Compound	Space group	System	Method	Calculated band gap [eV]	observed
monoclinic Cd2Hg2SeS2Te	Pm, No. 6	-2% uniaxial strain along [010]	PBEsol+D3(BJ)	0.00	-
trigonal Rb2KCl3	P-3m1, No. 164	on the lattice of Rb2KBr3	DD-RSH-CAM	8.48	-
tetragonal CdFe2SiP	I4mm, No. 107	-	DFT-LDA	0.00	-
tetragonal WCu2Ni	P4/mmm, No. 123	-	DFT (PBEsol)	0.00	-
orthorhombic La3TaO7	Cmcm, No. 63	on the lattice of Y3TaO7	HSE06 hybrid DFT	5.32	unstrained La3TaO7 (orthorhombic weberite, Cmcm): band gap 4.6 eV
monoclinic ordered TiSi0.5Ge0.5	Pm, No. 6	-	HSE12s	0.00	-
rhombohedral Mg4SSe2Te	R3m, No. 160	-	AM05	1.48	-
orthorhombic SiTe2	Ibam, No. 72	-	DD-r2SCANH	1.07	-
trigonal ordered Hf0.2Zr0.8Se2	P-3m1, No. 164	-	GLLB-SC	1.05	-
monoclinic Y4Ge2Br3Cl	Cm, No. 8	-	HSE06+D3(BJ)	0.39	-
Sb2Ga2Al3As7	R3m	-	HSE06 hybrid DFT	0.00	-
orthorhombic TiSi3C4	Pmm2, No. 25	-0.5% biaxial strain in the (001) plane	PBEsol+DMFT	1.19	-
trigonal Sn4SiS4Se6	P3m1, No. 156	-	r2SCAN0	1.86	-
trigonal BaSnV2O8	P-3m1, No. 164	-	HISS+SOC	5.88	-
trigonal MgHg2Zn3S6	P3m1, No. 156	at 1.5 GPa	DD-RSH-CAM	2.40	-
orthorhombic In5GaAs6	C222, No. 21	on the lattice of In5GaSb6	DFT-LDA	0.00	-